Simulation summary

With ωB97X-D3(BJ), we obtain for gaseous Cu(dmae)2⁺ (singlet, cation of: bis(2-dimethylaminoethoxo)copper) a distance from the copper centre to a ligand oxygen atom of 1.790 Å, a distance from the copper centre to a ligand nitrogen atom of 1.929 Å, a N–Cu–N angle of 177 deg, a N-Cu-O bond angle (min.) of 89 deg, a θ_max(N–Cu–O) of 91 deg and an O–Cu–O angle of 179 deg.